DFT results

Task: estimate the GGA-PBEsol result for Pt2Al3 (P-3m1) (remark: not checked against measurements).
Answer: electron-phonon coupling constant λ 0.169, λtr (∥ a) 0.169, λtr along the c axis 0.157 and ω_log 19.9 meV

Q: What does LAK on r²SCAN geometries give for an O atom (bonded to 2 In and 1 Ga; to 3 In and 1 Ga without the defect; 2.34 Å from the defect) at an O vacancy (charge +2; the missing O was bonded to 2 In, 1 Ga and 1 Zn; nearest metals Ga at 2.1 Å, In at 2.4 Å, In at 2.5 Å, Zn at 2.7 Å and In at 3.0 Å) in amorphous In-Ga-Zn-O (In:Ga:Zn = 4:2:3) (remark: such values missed their lab check; a learned potential made the glass)?
A: The oxygen-17 quadrupolar coupling C_Q is 3.37 MHz.

Task: estimate the HSE result for Co at an interstitial site (Coᵢ) in cubic BN.
Answer: minimum Co–B interatomic distance in charge state +2 1.80 Å, minimum Co–B interatomic distance in charge state +1 1.76 Å, minimum Co–N interatomic distance in charge state 0 1.76 Å and minimum Co–N interatomic distance in charge state -1 1.69 Å

Q: What does PBE0-D3(BJ)/SMD//B3LYP-D4 give for acid attack by aqueous H₃O⁺ on the silicon nitride model cluster Si(NHSiH₃)₃-NH₂ with hydrolysis of its Si–N bond (extra explicit waters: 3, etchant: 1 M, mechanism: associative) (remark: this method missed its lab check)?
A: The ΔGRC relative to isolated reactants (T = 25 °C) is -18.4 kJ/mol, the activation free energy from the separated reactants to the first transition state (Si–O bond formation) at 25 °C is 19.0 kJ/mol, the Gibbs free energy change for forming the intermediate adduct from the separated reactants at 25 °C is 2.1 kJ/mol, the G_rel of transition state 2 (H transfer and Si–N bond rupture, 25 °C, zero at the isolated reactants) is 16.5 kJ/mol and the ΔG of the product complex vs. separated reactants (25 °C) is -75.2 kJ/mol.

Q: What does r²SCAN give for the 33.3° [111] asymmetric tilt grain boundary (-1 7 -6)/(-2 3 -1) in fcc Cu?
A: The largest interstitial site radius, center to nearest nucleus is 1.92 Å.

Q: What does rev-vdW-DF2 with HSE06 band edges give for Re on the Mo site (Re_Mo) in hexagonal MoTe₂ (using elemental reference phases for the atomic chemical potentials) (remark: not checked against measurements)?
A: The midgap formation energy is 1.17 eV and the defect charge state q (EF at midgap) is 1 e.

Task: estimate the r²SCAN result for Si on the B site (Si_B) in Al₇BN₈ (Cm) (chemically ordered alloy) (remark: this charge state isn't settled).
Answer: minimum Si–N interatomic distance in charge state +1 1.77 Å, off-center distance of the Si dopant, charge state +1 0.04 Å, minimum Si–N interatomic distance in charge state -1 1.75 Å and off-center distance of the Si dopant, charge state -1 0.07 Å

Task: estimate the harmonic transition-state theory on RPBE//rev-vdW-DF2 result for the bond scission of adsorbed CH₃CCH that gives CH₃C* and CH* on the Si-terminated (110) surface of Mo₃Si.
Answer: log10 of the forward rate constant in s⁻¹ at 200 °C 1.8, log10 of the forward rate constant in s⁻¹ at 300 °C 3.8, log10 of the forward rate constant in s⁻¹ at 400 °C 5.3, base-10 logarithm of the per-site reverse rate constant in s⁻¹ at 300 °C and unit coverages 7.3 and log10 of the reaction probability per gas-surface collision at 300 °C -2.1

Task: estimate the RPBE result for the migration of a substitutional Fe impurity atom into a neighboring V_Ir in Ir (Fm-3m) (jump distance 2.72 Å, fractional displacement (0, 0.5, 0.5)) (remark: not checked against measurements).
Answer: activation barrier for the jump 1.25 eV

Q: What does PBE0-D3(BJ) give for gaseous AlMeCl2(py) (py: pyridine)?
A: The d(Al-C), centre to ligand is 1.945 Å, the d(Al-Cl), centre to ligand is 2.141 Å, the d(Al-N), centre to ligand is 2.010 Å, the intrinsic atomic orbital charge on the central Al is 1.01 e and the Bader partial charge on the Al centre is 2.40 e.

Q: What does r²SCAN give for an excess Al atom dissolved in OSG (SiCOH) with 1 methyl : 3 Si (Fermi energy at midgap) (remark: not checked against measurements; the glass is a bond-switching model)?
A: The most stable charge state is 1 e.

Task: estimate the r²SCAN+rVV10//rev-vdW-DF2 result for the reaction TiCpCl3* → TiCl3* + (Cp)* on Al-terminated γ-TiAl(110) (remark: this method puts whole depositions too far uphill; the energy of spin polarization is rev-vdW-DF2's; the slab's lower magnetic state isn't used).
Answer: ΔE_rxn (species adsorbed separately) -0.34 eV

Q: What does LAK on r²SCAN geometries give for a Ga atom (bonded to 4 O; 3.72 Å from the defect) at an O vacancy holding one H (charge -1; as H on metal; the missing O was bonded to 2 In, 1 Ga and 1 Zn; nearest metals Ga at 2.0 Å, In at 2.2 Å, In at 2.2 Å, Zn at 2.3 Å and In at 3.4 Å) in amorphous In-Ga-Zn-O (In:Ga:Zn = 5:1:3) (remark: such values missed their lab check; a learned potential made the glass; it may ionize in a larger cell; metals trap two of the electrons, and in HSE06 such forms are almost never as stable as charge +1)?
A: The ⁷¹Ga QCC (C_Q) is 13.0 MHz.

Task: estimate the ωB97M-V/SMD//B3LYP-D4 with 12 explicit outer waters plus a DLPNO-CCSD(T) correction found without them result for the aqueous-phase ligand exchange [Cu(H₂O)₄]⁺ + C₅H₇O₂⁻ → [Cu(C₅H₇O₂)(H₂O)] + 3 H₂O (ligand, in any protonation state: acetylacetonate) (remark: the same calculation in ωB97M-V/SMD missed its lab check; the method's mean absolute error on like measurements is 2.3 log units).
Answer: decadic logarithm of the complexation constant at 25 °C 7.6

Task: estimate the transition-state theory with Eckart tunneling on PW6B95-D3(BJ)//ωB97X-D3(BJ) result for the gas-phase protolysis MoOCl4 + (CH3)2NNH2 → MoO(CH3N(CH3)NH)Cl3 + HCl (remark: the same calculation in ωB97M-V missed its lab check on rates; overstated, as the saddle lies below the reactants).
Answer: log10 k at 100 °C (high-pressure limit, k in cm³ molecule⁻¹ s⁻¹) -10.3, log10 k at 200 °C (high-pressure limit, k in cm³ molecule⁻¹ s⁻¹) -11.4, log10 k at 300 °C (high-pressure limit, k in cm³ molecule⁻¹ s⁻¹) -12.1 and log10 k at 400 °C (high-pressure limit, k in cm³ molecule⁻¹ s⁻¹) -12.6

Q: What does HSE06 on r²SCAN geometries give for a Ga atom (neighbours O at 1.80, 1.83, 1.87 and 1.96 Å; nearest metal Ga at 2.96 Å; 2.59 Å from the defect) at interstitial H (charge 0; as H on metal; nearest metals Zn at 1.6 Å, Ga at 2.6 Å, Zn at 3.2 Å, Ga at 3.4 Å and In at 3.4 Å) in amorphous In-Ga-Zn oxide (In:Ga:Zn = 1:2:1) (remark: a learned potential made the glass; the structure isn't a minimum in HSE06; this method's Ga and In couplings were 30 to 70% too small in two measured radicals; the isotropic part lacks core polarization; this form is never the stable one in HSE06)?
A: The isotropic average Tr(A)/3 of the ⁶⁹Ga hyperfine tensor is -18.3 MHz, the ⁶⁹Ga hyperfine tensor eigenvalue closest to zero is -17.9 MHz, the gallium-69 principal hyperfine parameter A of intermediate magnitude is -18.3 MHz and the gallium-69 principal hyperfine parameter A of largest magnitude is -18.7 MHz.

Q: What does r²SCAN give for the recoil ejection of SiH from the surface of Si(110) surface with every top-layer atom capped by a single H (kick 50° from the outward normal at a random open azimuth to the group SiH as a whole, which has 3 Si-Si bonds to the surface and whose Si lies 1.22 Å below the highest atom, 1.25 nm² cell at 0 K) (remark: Bader's method divides the host's own bonds unreliably)?
A: The q_Bader of the kicked Si (before the kick) is 0.54 e and the average Bader charge on the bonded Si neighbours prior to recoil is 0.49 e.

Q: What does r²SCAN give for the C–Hf complex (C_Si–Hf_Si) in α-quartz O₂Si (P3₂21) (charge 0, C1 symmetry, local vibrational mode: the 4th highest of 5, in a phonon gap) (remark: the structure may be metastable in r2SCAN)?
A: The fraction of the mode's kinetic energy on one O atom 1.36 Å from the defect C atom is 0.04, the fractional contribution of a nearby silicon atom to the kinetic energy of the mode (3rd highest of 3 such contributions) is 0.03 and the angle of the mode eigenvector to the crystallographic c axis at the defect's carbon atom is 81 degrees.

Task: estimate the r²SCAN result for an O atom (bonded to 2 In and 2 Zn; to 2 In and 1 Zn without the defect; 3.46 Å from the defect) at an O vacancy holding one H (charge -1; as H on metal; the missing O was bonded to 1 In, 1 Ga and 2 Zn; nearest metals Zn at 1.6 Å, In at 1.6 Å, Zn at 2.1 Å, Zn at 2.4 Å and Ga at 2.9 Å) in amorphous In-Ga-Zn-O (In:Ga:Zn = 1:1:4) (remark: not checked against measurements; a learned potential made the glass; it may ionize in a larger cell; metals trap two of the electrons, and in HSE06 such forms are almost never as stable as charge +1; without the cell's charged background, about 0.2 eV higher per unit of positive charge; with the core hole its sign may differ).
Answer: O 1s XPS binding energy shift (initial-state approximation) referenced to the mean of all O sites in the defect-free film -0.46 eV and initial-state ΔBE(O 1s) vs. the same atom without the defect 0.27 eV

Task: estimate the DD-PBE0 on r²SCAN+rVV10 geometries result for perovskite (SrTiO₃)_8 containing 4 Sr-site La and 4 Ti-site Ga (single stress-free SQS cell, P1) (remark: not checked against measurements).
Answer: computed E_gap 4.22 eV

Q: What does r²SCAN give for amorphous Ga-Zn oxide (Ga:Zn = 5:1) (remark: a learned potential made the glass)?
A: The average Bader net atomic charge of Ga is 1.97 e, the average Bader net atomic charge of Zn is 1.35 e and the average Bader net atomic charge of O is -1.32 e.

Task: estimate the r²SCAN result for a peroxide defect (q = +2) formed by hole self-trapping in amorphous Ga-Zn oxide with Ga:Zn = 1:5 (charge +2, as a peroxide ion, with O bonded to Zn at 1.99 Å, Zn at 2.07 Å, Zn at 2.08 Å, and O bonded to Zn at 2.08 Å, Zn at 2.13 Å, Zn at 2.16 Å) (remark: a learned potential made the glass; the holes would rather be in the valence band).
Answer: d(O–O) 1.512 Å, harmonic wavenumber of the highest localised defect vibration (host immobilised) 775 cm⁻¹ and avg. Bader charge per atom of that O -0.71 e

Task: estimate the RPBE at r²SCAN's lattice result for the C–C complex (C_Si–C_Si) in beta-N₄Si₃ (P6₃/m) (net charge -4, C1 with pseudo-Cs symmetry) (remark: the structure may be metastable in r2SCAN; further local modes may be missing).
Answer: shortest C–N bond length at the defect 1.201 Å and d(C–C) at the defect 1.319 Å

Task: estimate the r²SCAN + Boltzmann transport with a constant relaxation time result for AuInLi₂ (F-43m) (geometry optimized at the r²SCAN level) (remark: this method missed its lab check on Hall coefficients for a constant mean free path).
Answer: normal Hall coefficient at 295 K (low field, negative for n-type conduction) 1.25 ×10⁻¹⁰ m³/C

Task: estimate the rev-vdW-DF2 with spin-orbit coupling result for 3-layer MoS₂ with AbA BcB CaC stacking (registry given bottom first, anions in caps, symmetric dual-gate FET doping, electronic T = 300 K, frozen ions, top-minus-bottom vacuum offset with both sides extrapolated to the slab center (halfway between the outermost atoms)) (remark: the same calculation in r2SCAN+rVV10 missed its lab check).
Answer: electrostatic potential jump at a sheet hole density of 3×10¹³ cm⁻² -70.0 mV, electrostatic potential jump at a sheet hole density of 1×10¹³ cm⁻² -104.9 mV, electrostatic potential jump at a sheet hole density of 0.3×10¹³ cm⁻² -119.6 mV, potential step at zero carrier density -126.2 mV, potential step at an electron density of 0.3×10¹³ cm⁻² -112.6 mV and potential step at an electron density of 1×10¹³ cm⁻² -85.3 mV

Q: What does HSE give for the polar Pca2₁ phase of ZrO₂ with 3.12 cat.% Ge (fully relaxed, one Zr₃₁GeO₆₄ special quasirandom structure (SQS), single-domain, x_1 along the long axis and x_3 along P, with P referenced to fluorite) (remark: not checked against measurements)?
A: The 33 component of the piezoelectric strain tensor d is -1.7 pm/V, the 31 component of the piezoelectric strain tensor d is -6.0 pm/V, the 32 component of the piezoelectric strain tensor d is -2.4 pm/V, the 15 component of the piezoelectric strain tensor d is -5.9 pm/V, the 24 component of the piezoelectric strain tensor d is 9.5 pm/V and the d33,f of a substrate-clamped film along the c axis is -3.83 pm/V.

Task: estimate the ωB97M-V//r²SCAN+rVV10 result for the reaction O-[C3H9Si]* + AlMe3 → O-AlMe2* + [C3H9Si]Me (AlMe3 = trimethylaluminium) at a full inhibitor layer of (dimethylamino)trimethylsilane (bound by SiMe3(NMe2) + H* → SiC3H9* + C2H7N; 2.7 per nm²), less one molecule per cell, on amorphous Al₂O₃ with 7.2 OH/nm² (A = 1.11 nm² per cell) (remark: not checked against measurements; from a constrained structure, not a true saddle; one patch of a glass that a learned potential made; the slab has a lower form).
Answer: transition-state energy relative to the separated reactants 0.12 eV and ETS − EIS, with the adsorbed state as initial state (IS) 1.94 eV

Task: estimate the r²SCAN+rVV10 on rescaled r²SCAN geometries result for nitrogen trapped by the aluminum vacancy in Al₃Sc (Pm-3m) (N with 3 Al and 2 Sc neighbors) (remark: not checked against measurements).
Answer: ZPE-uncorrected E_bind(N_i–vacancy) with attraction taken as positive 0.69 eV and Eb(N–vacancy) for interstitial N (positive = bound, incl. r²SCAN ZPE) 0.67 eV

Task: estimate the GGA-PBEsol result for wurtzite AlN doped with 8.33% Y on the cation sites, with the dopants aligned in continuous columns along the c axis (stress-free conditions, Al₄₄Y₄N₄₈ computational cell, concerted polarization reversal of the whole cell via the layered hexagonal geometry) (remark: not checked against measurements).
Answer: switching barrier Eb 240.0 meV per formula unit and E_reversed − E_initial (dopants fixed in place) 0.0 meV per formula unit

Task: estimate the PBEsol on r²SCAN geometries result for vacancy-assisted Al migration in MoP (P-6m2) (occupying the P lattice site, associated with a missing P atom) (remark: not checked against measurements; activation energies built on it missed their lab check).
Answer: migration energy in the (001) plane 1.91 eV, upper bound on the barrier to 3D long-range migration, Em 4.91 eV and peak energy of the highest impurity–vacancy exchange step, measured from the most strongly bound impurity–vacancy pair 1.30 eV

Task: estimate the ωB97M-V//PBE0-D3(BJ) result for the gas-phase reaction BH2(OtBu) → BH(OtBu) + H (remark: not checked against measurements).
Answer: reaction enthalpy for bond cleavage at 298 K 435.7 kJ/mol, Gibbs energy change on reaction at 298 K and 1 bar 400 kJ/mol, Gibbs energy change on reaction at 500 K and 1 bar 375 kJ/mol and Gibbs energy change on reaction at 700 K and 1 bar 349 kJ/mol

Task: estimate the r²SCAN+rVV10 result for the reaction HCl(g) → HCl(surface, split or whole) on initially bare HfO₂(-111) (monoclinic phase) + 3.1 HCl/nm² adsorbed (surface area of 1.31 nm² per cell) (remark: not checked against measurements; a rebuilt layer, which a real surface needn't reach).
Answer: integral reaction energy at this coverage, averaged from zero coverage -2.00 eV and average reaction energy from 1.5 per nm² to this coverage -1.80 eV